Calculated properties

Task: estimate the r2SCAN result for Li<sub>2</sub>SrGeS<sub>4</sub> [I-42m].
Answer: density 2.98 g cm⁻³, signed distance to the hull of all other phases (positive above) -40 meV/atom and energy of cohesion 4.02 eV/atom
Experiment gives Li2SrGeS4 (I-42m) a density of 3.027 g/cm³ (tetragonal, calculated from X-ray cell).

Q: What does r2SCAN give for cubic caesium germanium bromide?
A: The density is 4.34 g cm⁻³, the signed distance to the hull of all other phases (positive above) is 21 meV/atom and the energy of cohesion is 2.93 eV/atom.

Task: estimate the r2SCAN+D4 result for BiI<sub>3</sub> (bismuth iodide) [Cmcm].
Answer: density 5.90 g cm⁻³ and signed distance to the hull of all other phases (positive above) 79 meV/atom
Experimentally, BiI3 (R-3) has a density of 5.78 g/cm³.

Q: What does r2SCAN+rVV10 give for LuCoC [P42/mmc]?
A: The density is 9.65 g cm⁻³ and the density of states at the Fermi level is 0.36 per eV per atom.

Task: estimate the r2SCAN+rVV10 result for cubic perovskite cesium calcium chloride.
Answer: density 3.00 g cm⁻³, signed distance to the hull of all other phases (positive above) -19 meV/atom and energy of cohesion 4.08 eV/atom
Experimentally, CsCaCl3 (Pm-3m) has a density of 2.9 g/cm³.

Task: estimate the r2SCAN+rVV10 result for In<sub>5</sub>Sb [Cmmm].
Answer: density 7.28 g cm⁻³, signed distance to the hull of all other phases (positive above) 96 meV/atom, energy of cohesion 2.64 eV/atom and density of states at the Fermi level 0.47 per eV per atom

Task: estimate the r2SCAN result for BaAu2Si2 [I4/mmm].
Answer: density 8.82 g cm⁻³, signed distance to the hull of all other phases (positive above) 97 meV/atom, energy of cohesion 4.06 eV/atom and density of states at the Fermi level 0.49 per eV per atom

Task: estimate the r2SCAN result for Mg<sub>2</sub>SnGeP<sub>4</sub> [I-4].
Answer: density 3.21 g cm⁻³, signed distance to the hull of all other phases (positive above) 7 meV/atom and energy of cohesion 3.42 eV/atom

Task: estimate the r2SCAN result for AgS [P6<sub>3</sub>/mmc].
Answer: density 5.25 g cm⁻³, signed distance to the hull of all other phases (positive above) 40 meV/atom, energy of cohesion 2.97 eV/atom and density of states at the Fermi level 0.30 per eV per atom

Q: What does r2SCAN give for Cs<sub>3</sub>MgIBr<sub>4</sub> [I4/mcm]?
A: The density is 3.76 g cm⁻³, the signed distance to the hull of all other phases (positive above) is 3 meV/atom and the energy of cohesion is 3.05 eV/atom.

Q: What does r2SCAN+rVV10 give for MoO<sub>3</sub> (molybdic oxide) [Cc]?
A: The density is 3.53 g cm⁻³, the signed distance to the hull of all other phases (positive above) is 43 meV/atom and the energy of cohesion is 5.69 eV/atom.
In the lab, MoO3 (orthorhombic, Pnma) shows a density of 4.69 g/cm³ and a cohesive energy of 2136 kJ/mol (atomization energy at 0 K).

Task: estimate the r2SCAN result for LaInSn<sub>2</sub> [P4/mmm].
Answer: density 7.42 g cm⁻³, signed distance to the hull of all other phases (positive above) -10 meV/atom and density of states at the Fermi level 0.46 per eV per atom